{"compound": "0.25 ML O(fcc)/Ir(111)-(2×2)", "system": "O atom (in C3CoNO4; bonded to C and Co) of reacted Co(CO)3(NO) (split into C2CoNO3 (on Ir) and CO (on Ir and O)), areal coverage of 0.98 per square nanometer", "method": "RPBE ΔSCF on r²SCAN+rVV10 geometries", "remark": "not checked against measurements; other products may be lower", "O 1s binding energy shift relative to O bonded to C in gas-phase Co(CO)3(NO) (work function of the adsorbate-free surface added) [eV]": -3.61}
{"compound": "interstitial B at the metastable form of the coincidence interface of Al-terminated θ-CuAl2(001) with N-terminated WC-type TaN(0001)", "system": "one solute atom per 1.08 nm², matched at 3:15 surface cells, rotated by 15°, TaN strained by 0.1% and -3.7%", "method": "r2SCAN", "remark": "this method missed its lab check; an idealized interface, with no sites tried inside the TaN; the clean interface may be only metastable; a lower structure may exist; the fracture surfaces are metastable; the conductor would break within itself first", "Rice-Wang strengthening energy per solute atom (positive = strengthening, negative = embrittling), solute remaining on the CuAl2 surface [eV]": -0.17, "solute effect on work of separation, ΔW_sep per unit area, solute on the CuAl2 cleavage surface [J/m²]": -0.03}
{"compound": "decomposition of surface-bound SiHCl to surface-bound SiCl and hydrogen adatom on Rh(100)", "method": "rev-vdW-DF2", "remark": "this method missed its lab check; the saddle is mainly another motion than the bond's breaking", "barrier height from the adsorbed reactant to the transition state [eV]": 0.30}
{"compound": "O vacancy near the interface of SiO2 on polar GaN surfaces", "system": "6.1 Å into the amorphous SiO2 from interface 1, the Ga face, (0001), of GaN against SiO2, total charge 0, reaction: Si-Si + HF → Si-F + H-Si", "method": "HSE06", "remark": "one path at one site in one model; may include a change elsewhere in the stack; not checked against measurements", "barrier for the forward reaction [eV]": 1.13, "reverse activation energy [eV]": 4.06, "ΔE_rxn [eV]": -2.93}
{"compound": "gaseous Mg(SiH3)2", "system": "name: bis(silyl)magnesium", "method": "binary-encounter-Bethe (BEB) theory on Hartree-Fock orbitals with an ωB97M-V threshold", "remark": "this method missed its lab check", "total electron ionization (EI) cross-section maximum [Å²]": 12.9}
{"compound": "hydroxylated hexagonal La2O3(0001), with 10.0 OH per nm²", "system": "band of the O-H stretch of weakly hydrogen-bonded OH bonded to three La (the higher in wavenumber of 2 such; 2 modes per cell) at the reacting site before the step O-H* + HfCl4 → O-HfCl3* + HCl, 1.2 nm² cell", "method": "PBEsol", "remark": "one of several forms of this termination", "average length of the stretching bonds [Å]": 0.979}
{"compound": "ZB gallium arsenide", "system": "Au_Ga, charge -2, atom: Ga with 4 As at 2.41 to 2.47 Å, 4.0 Å from the defect", "method": "PBEsol ΔSCF on r²SCAN geometries", "remark": "such values missed their lab check, which had only other elements; one k-point can split like atoms by about 0.3 eV", "Ga 2p BE shift vs. pristine crystal [eV]": -0.54}
{"compound": "gas-phase reaction HfI3 → HfI2 + I", "method": "ωB97M(2)//PBE0-D3(BJ)", "remark": "not checked against measurements", "enthalpy of reaction at 298 K [kJ/mol]": 356.4}
{"compound": "bixbyite In2O3", "space_group": "Ia-3", "system": "Mg on In's site next to W on In's site, charge +2, on the In site with 6 O at 2.18 Å and the In site with 6 O at 2.13 to 2.23 Å", "method": "r2SCAN", "remark": "such values missed their lab check", "initial-state O 1s core-level binding energy shift relative to the pristine crystal for an atom 1.3 Å from the defect center [eV]": 1.06, "initial-state O 1s core-level binding energy shift relative to the pristine crystal for an atom 1.4 Å from the defect center [eV]": 1.69, "initial-state O 1s core-level binding energy shift relative to the pristine crystal for an atom 2.5 Å from the defect center [eV]": 0.31, "initial-state O 1s core-level binding-energy shift relative to the perfect crystal (single atom 2.7 Å from the defect center, lower value of the 2 inequivalent sites at that distance) [eV]": 0.27, "initial-state O 1s core-level binding energy shift relative to the pristine crystal for an atom 2.7 Å from the defect center (higher value of 2 inequivalent site types at that distance) [eV]": 1.68, "initial-state O 1s core-level binding energy shift relative to the pristine crystal for an atom 2.8 Å from the defect center [eV]": 1.17}
{"compound": "amorphous In-Ga mixed oxide with a molar In-to-Ga ratio of 1:2", "system": "In atom (neighbours O at 2.06, 2.10, 2.14, 2.18 and 2.28 Å; nearest metal Ga at 3.06 Å; 3.8 Å from the defect) at an O vacancy holding one H (charge 0; as H on metal; the missing O was bonded to 4 In; nearest metals In at 2.0 Å, In at 2.3 Å, In at 2.4 Å, Ga at 3.4 Å and Ga at 3.6 Å)", "method": "LAK on r²SCAN geometries", "remark": "a learned potential made the glass; it may ionize in a larger cell; this form is never the stable one in HSE06", "s-orbital spin population in the atom's PAW sphere [electrons]": 0.011, "p-projected spin density integrated over the atomic PAW sphere [electrons]": 0.000, "d spin density integrated over the atom's PAW sphere [electrons]": 0.000}
{"compound": "Ta (tantalum)", "space_group": "P42/mnm, tetragonal", "system": "Mn_Ta, lowest-energy inequivalent site", "method": "r2SCAN", "net Bader charge of manganese [e]": -0.47, "μ(Mn) [Bohr magnetons]": 2.93, "V_rel [Å^3]": -6.0, "d_min(Mn-Ta) [Å]": 2.66}
{"compound": "perovskite BaTiO3 with 2 K for Ba and 1 O vacancy in 8 formula units", "system": "lowest arrangement found, stress-free, space group Cm, pseudocubic axes a ≤ b ≤ c, single domain at 0 K and fixed strain", "method": "LDA", "remark": "the same calculation in r2SCAN+rVV10 missed its lab check; the cell is polar, so this may be a frozen ferroelectric's response", "smallest principal component of the static permittivity tensor": 31.6, "middle eigenvalue of ε_static": 70.4, "maximum principal static relative permittivity": 92.0}